Crystal; Case; Functional; Remark; Dissociation energy at 0 K [eV]
gas-phase dissociation Mg(NHMe)2⁻ → Mg(NHMe)⁻ + NHMe; -; ωB97M-V//ωB97X-D3(BJ); not checked against measurements; 2.27
gas-phase dissociation B(tBu)Cl2⁻ → BCl2 + tBu⁻; -; ωB97M-V//ωB97X-D3(BJ); not checked against measurements; 4.45
the gas-phase dissociation POBr⁻ → PBr + O⁻; -; ωB97M-V//ωB97X-D3(BJ); not checked against measurements; 6.54
formation of the Cl⁺ fragment ion from gaseous AuCl(C2H4)⁺ by neutral loss of Au(C2H4); -; ωB97M-V//ωB97X-D3(BJ); not checked against measurements; 7.85
formation of the O⁺ fragment ion from gaseous TaOI⁺ by neutral loss of TaI; -; ωB97M-V//ωB97X-D3(BJ); "not checked against measurements; a ground state's spin is unsure"; 14.29
gas-phase dissociation CrO2H(OiPr)⁺ (rearranged) → Cr(O)H(OiPr) + O⁺; -; ωB97M-V//ωB97X-D3(BJ); "not checked against measurements; the double hybrid and the other functionals disagree"; 10.81
the gas-phase dissociation AlH(OH)⁻ → Al(OH) + H⁻; -; ωB97M-V//ωB97X-D3(BJ); not checked against measurements; 1.67
gas-phase dissociation EtCp⁻ → C7H8⁻ (SMILES CCC1=CC=C[C]1) + H; parent molecule: ethylcyclopentadienyl radical; ωB97M-V//ωB97X-D3(BJ); not checked against measurements; 4.91
gas-phase dissociation GaMe(SMe)⁺ → Ga(SMe)⁺ + CH3; -; ωB97M-V//ωB97X-D3(BJ); not checked against measurements; 3.02
gas-phase dissociation AlMe(acac)⁻ → Al(acac)⁻ + CH3; acac: acetylacetonato; ωB97M-V//ωB97X-D3(BJ); "not checked against measurements; a ground state's spin is unsure"; 1.92
the gas-phase dissociation GeCl3(NSi2H6)⁺ → GeCl3⁺ + NSi2H6; -; ωB97M-V//ωB97X-D3(BJ); not checked against measurements; 2.84
the gas-phase dissociation BMe3⁺ → BMe2 + CH3⁺; -; ωB97M-V//ωB97X-D3(BJ); not checked against measurements; 4.43
gas-phase dissociation W(CO)4(SMe2)⁻ → W(CO)4⁻ + Me2S; -; ωB97M-V//ωB97X-D3(BJ); not checked against measurements; 1.16
gas-phase dissociation RhCp(CO)(py)⁻ → RhCp(py)⁻ (rearranged) + CO; py: pyridine; ωB97M-V//ωB97X-D3(BJ); not checked against measurements; 1.11
Cd(OH)⁻(g) → Cd(g) + OH⁻(g); -; ωB97M-V//ωB97X-D3(BJ); not checked against measurements; 1.44
breakup of the free negative ion MoCl2⁻ into MoCl and Cl⁻ fragments; -; ωB97M-V//ωB97X-D3(BJ); not checked against measurements; 2.71